DFT results

SrLaTe₂ (P3̄m1), wavelength: 633, thickness: 10 by r2SCAN, from the optical spectrum -> plasma energy of the free electrons 2.55 eV